First-principles data

LaCuOS (1 0 0) surface [#129], outermost layer LaCuOS, subsurface LaCuOS, from the bulk band edges / DFT-r2SCAN / ionization potential: 3.78 eV
C-type Y$_{2}$O$_{3}$, N–N complex (N$_{O}$–N$_{O}$) / DFT-r2SCAN / transition level above valence band (+3/+2): 0.81 eV / transition level above valence band (+2/+1): 2.25 eV / transition level above valence band (+1/-2): 2.43 eV
Y$_{3}$MgZn$_{4}$ (10-11) surface [#166], outermost layer Zn, subsurface Mg / DFT-r2SCAN / work function: 3.96 eV
Co$_{2}$FeSi (1 0 0) surface [#225], outermost layer half a layer of FeSi, subsurface 2 Co / DFT-r2SCAN / work function: 4.31 eV